DFT results

crystal; space group; case; functional; remark; result
PrOI; P4/nmm, no. 129; -; HSE06; 4f levels left out; "theoretical minimum direct band gap 4.87 eV; theoretical band gap with SOC 4.36 eV"
CaCo₂Si₂; I4/mmm, no. 139; spin polarization neglected; r2SCAN; -; E_form -0.55 eV atom⁻¹
Sr₃LaO₄; Pm3̄m, no. 221; -; r2SCAN+rVV10; -; atomic volume 16.8 Å³ per atom
K₄BaO(CN₂)₂; C2/m, no. 12; -; r2SCAN; -; "theoretical minimum direct band gap 3.38 eV; theoretical band gap with SOC 3.18 eV"
SiTeSe; Cc, no. 9; anion: Te; r2SCAN+rVV10; -; energy change on hydrolysis to give H₂Te -1.06 eV per H₂O
TiTaFeCoAs₂(110) surface; P2₁/m, no. 11; -; r2SCAN; -; workfunction 4.26 eV
Zr₂Pt₇Au(001) surface; Amm2, no. 38; -; RPBE; -; "H adsorption energy (RPBE) -0.26 eV; ΔE_OH* (RPBE) 0.95 eV; RPBE adsorption energy difference ΔE_H − ΔE_OH -1.21 eV"
ordered In₀.₅GaAl₀.₅O₃; C2/m, no. 12; -; PBEsol; -; atomic volume 11.1 Å³ per atom
Ni2Sn; P63/mmc; (10-10) surface, no spin; r2SCAN; perhaps lowered by a distortion; surface formation energy 1.31 J/m²
K₃SeF(121) surface; Pnma, no. 62; -; r2SCAN; -; surface formation energy 0.28 J/m²
Ag₈Te; P4/nmm, no. 129; -; r2SCAN+rVV10; -; atomic volume 19.2 Å³ per atom
tetragonal Pt₃Al(201) surface; P4/mbm, no. 127; -; r2SCAN; -; surface formation energy 2.01 J/m²
Hf₂ZrO₆; P2₁/c, no. 14; -; r2SCAN; -; E_form -3.78 eV atom⁻¹
V₂W(116) surface; I4/mmm, no. 139; -; r2SCAN; -; workfunction 4.03 eV
Na₂ThOs₄Si₂P₂; Immm, no. 71; -; r2SCAN; with most of the surface rearranged; "degree of elongation of the equilibrium particle shape 1.09; flatness of the Wulff construction 1.34; fractional area of the dominant set of symmetry-equivalent faces on the Wulff polyhedron 80 %; weighted surface energy γ̄ (Wulff shape) 0.85 J/m²; ΔE_f (5 nm particle) -0.084 eV atom⁻¹; Wulff shape sphericity Ψ 0.88"
Cs₃SeS₄; P1̄, no. 2; -; r2SCAN+rVV10; -; "ρ 3.40 g/cm³; formation energy ΔE_cp relative to the most competing phases 94 meV atom⁻¹; E_coh 3.04 eV atom⁻¹"
PbHgZn₅In₈Se₂₀; I4̄, no. 82; Ag interstitial (Agᵢ); r2SCAN+rVV10; -; "interstitial silver binding energy 0.13 eV; relaxation volume of one Ag interstitial 34.8 Å³; Δμ_tot of the cell upon incorporation of a single Ag atom 0.99 μ_B"
SiTe₂; P2₁/c, no. 14; -; HSE06+D3; -; E_form -0.05 eV atom⁻¹
Mg₂Zr₃N₅(203̄) surface; C2/m, no. 12; -; r2SCAN; -; workfunction 2.37 eV
Na₅Li(C₂O₄)₃; P1, no. 1; -; r2SCAN+rVV10; -; atomic volume 11.1 Å³ per atom
CuCdAlTe3; Cm; Be on Al's site; the study of a defect (r2SCAN+rVV10, against HSE06's band edges); -; defect formation energy at mid-gap under the most favorable growth conditions -0.18 eV
Cu₃Cd₂Al₃Te₆Se₂; P2, no. 3; -; r2SCAN; -; E_form -0.51 eV atom⁻¹
Nb₂VO₆; P4₂/mnm, no. 136; -; r2SCAN; -; "ρ 5.37 g/cm³; E_coh 6.67 eV atom⁻¹"
Ga₈P₈H₃Cl₃; C2/m, no. 12; -; HSE06; -; theoretical E_g 2.34 eV